According to DFT-LDA, monoclinic Ca4TeSI2 in P2/m (on the lattice of Ba4TeSI2) has a density of states within about 0.2 eV of the Fermi level of 0.654 states/eV per atom.
At the SCAN level, hexagonal Nb2CSb in P6_3/mmc (on the lattice of Hf2CSb) shows a density of states within about 0.2 eV of the Fermi level of 0.707 states/eV per atom.
At the HSE06 hybrid DFT level, MoNi2 in Cmcm shows a density of states within about 0.2 eV of the Fermi level of 0.549 states/eV per atom.
At the AM05 level, monoclinic W3TaN4 in Pm shows a density of states within about 0.2 eV of the Fermi level of 0.562 states/eV per atom.
According to HSE06 hybrid DFT, orthorhombic PtBiTe in Pmn2_1 (+2.4% uniaxial strain along [001]) has a density of states within about 0.2 eV of the Fermi level of 0.438 states/eV per atom, an energy relative to the unstrained cell of 4.800 meV/atom and a uniaxial stress, positive in tension of 2.295 GPa.
According to SCAN, tetragonal Fe4HfSi3 in P4/mmm (-3% biaxial strain in the (001) plane, other dimensions held) (remark: doubtful: the average over energy may be far from the value at the Fermi level itself, and can even change the other way) has a density of states within about 0.2 eV of the Fermi level of 0.212 states/eV per atom.
At the PBEsol+SOC level, tetragonal WCu2Ni in P4/mmm shows a density of states within about 0.2 eV of the Fermi level of 1.302 states/eV per atom.
At the rMS-RPBEl level, ZrTaFeAl3 in R3m shows a density of states within about 0.2 eV of the Fermi level of 0.625 states/eV per atom, a spin polarisation near the Fermi level of -0.33 % and a largest spin moment on one atom of 2.077 μB.
According to DFT-LDA, tetragonal Mn3FeNi2 in P4/mmm (+3% biaxial strain in the (110) plane) has a density of states within about 0.2 eV of the Fermi level of 1.112 states/eV per atom, a spin polarisation near the Fermi level of 13.01 % and a largest spin moment on one atom of 3.330 μB.
At the r²SCAN+SOC level, trigonal ordered Ta0.5Nb0.5Mo2 in P-3m1 shows a density of states within about 0.2 eV of the Fermi level of 0.455 states/eV per atom.
According to HISS, orthorhombic AgAuSn8 in C222 has a density of states within about 0.2 eV of the Fermi level of 0.385 states/eV per atom.
According to r²SCAN+D4, orthorhombic InGa2N2As in Imm2 (+1.5% biaxial strain in the (001) plane) has a density of states within about 0.2 eV of the Fermi level of 0.093 states/eV per atom.
According to TM, MnRhTe in F-43m has a density of states within about 0.2 eV of the Fermi level of 0.405 states/eV per atom, a mean Fermi velocity of 5.253 10⁵ m/s, a spin polarisation near the Fermi level of 86.10 % and a largest spin moment on one atom of 3.800 μB.
At the HSE06 hybrid DFT level, CoCrN2 in P63mc (on the lattice of CoMoN2) shows a density of states within about 0.2 eV of the Fermi level of 0.046 states/eV per atom, a spin polarisation near the Fermi level of -18.41 % and a largest spin moment on one atom of 2.404 μB.
According to HSE06 hybrid DFT, orthorhombic Ru2CuNi in Pmm2 (on the lattice of Ru2PtNi) has a density of states within about 0.2 eV of the Fermi level of 0.728 states/eV per atom and a mean Fermi velocity of 4.278 10⁵ m/s.
According to DFT (PBEsol), tetragonal Ni2Cu2Al in I4/mmm (+1% biaxial strain in the (001) plane) has a density of states within about 0.2 eV of the Fermi level of 0.460 states/eV per atom, an energy relative to the unstrained cell of 0.719 meV/atom and a mean in-plane stress, positive in tension of 0.886 GPa.